Computed values

[optB88-vdW on rev-vdW-DF2 geometries] pristine Cu(111), ordered monolayer of the phosphonic acid C6H6F9O3P (R-PO(OH)2 → RPO3H* + ½ H2, R = 1H,1H,2H,2H-perfluorohexyl), 2.6 molecules/nm², 1 per cell (remark: this kind of calculation missed its lab check; such changes were mostly too negative; noisy by about 0.05 eV): change in work function on coating = -0.68 eV
[BEEF-vdW on rev-vdW-DF2 geometries] clean monoclinic HfO2(-111), ordered monolayer of the carboxylic acid C19H38O2 (R-COOH → RCOO* + H*, R = octadecyl, H* on a surface anion), 4.58 molecules/nm², 2 per cell (remark: this kind of calculation missed its lab check; such changes were mostly too negative): change in work function on coating (the step in the vacuum level, with no band bending) = -1.40 eV
[optB88-vdW on rev-vdW-DF2 geometries] bare Mo(110), ordered monolayer of the phosphonic acid C12H24F3O3P (R-PO(OH)2 → RPO3H* + ½ H2, R = 12,12,12-trifluorododecyl), 4.77 molecules per nm², 1 per cell (remark: this kind of calculation missed its lab check; such changes were mostly too negative; noisy by about 0.05 eV): change in work function on coating = -1.16 eV
[rev-vdW-DF2] hydroxyl-covered (0001) plane of α-phase Al2O3 with 15.3 × 10¹⁴ bridging OH groups per cm², ordered monolayer of the aminosilane C6H17NSi (O-H* + R-SiMe2(NMe2) → O-SiMe2R* + HNMe2, R = ethyl), 2.04 molecules/nm², 2 per cell (remark: this kind of calculation missed its lab check; such changes were mostly too negative): change in work function on coating (the step in the vacuum level, with no band bending) = 0.25 eV
[BEEF-vdW on rev-vdW-DF2 geometries] bare Co(0001), ordered monolayer of the phosphonic acid C11H25O3P (R-PO(OH)2 → RPO3H* + ½ H2, R = undecyl), 3.81 molecules per nm², 1 per cell (remark: this kind of calculation missed its lab check; such changes were mostly too negative): change in work function on coating = -1.35 eV
[BEEF-vdW on rev-vdW-DF2 geometries] pristine (101) face of TiO2 in the anatase structure, ordered monolayer of the amine C6H7N (R-NH2 → RNH2*, R = phenyl), 2.58 molecules/nm², 1 per cell (remark: this kind of calculation missed its lab check; such changes were mostly too negative): change in work function on coating (the step in the vacuum level, with no band bending) = -1.46 eV
[BEEF-vdW on rev-vdW-DF2 geometries] pristine W(110), ordered monolayer of the phosphonic acid C11H25O3P (R-PO(OH)2 → RPO3H* + ½ H2, R = undecyl), 4.72 molecules/nm², 1 per cell (remark: this kind of calculation missed its lab check; such changes were mostly too negative): change in work function on coating = -2.94 eV
[r2SCAN+rVV10 on rev-vdW-DF2 geometries] clean monoclinic WO3(001), ordered monolayer of the amine C4H11N (R-NH2 → RNH2*, R = butyl), 1.84 molecules/nm², 1 per cell (remark: this kind of calculation missed its lab check; such changes were mostly too negative): change in work function on coating (the step in the vacuum level, with no band bending) = -1.34 eV